Fe3Pt2Ni5 [P4/mmm] | r2SCAN | near-Fermi-level density of states (DOS, window half-width ≈ 0.2 eV) 0.930 states/eV per atom | electron spin polarization in an energy window around EF -62.48 % | largest single-site spin moment (m_max) 3.000 μ_B
Pb₃Zn₂STe₄ [R3m, no. 160], 1.5 GPa | r2SCAN | volume change -7.319 %
Mn₂NiPdAl₄ [Pmmm, no. 47], under biaxial strain of +4.5% in the (001) plane | SOGGA | near-Fermi-level density of states (DOS, window half-width ≈ 0.4 eV) 0.516 states/eV per atom | electron spin polarization in an energy window around EF -19.47 % | largest single-site spin moment (m_max) 2.365 μ_B
silicon carbide (SiC) [P3m1, no. 156], under +1.5% shear between [112̄0] and [0001] | r2SCAN | effective mass of electrons 0.35 m0 [experiment: unstrained SiC (α, wurtzite, P63mc): electron mass = 0.6 m_e]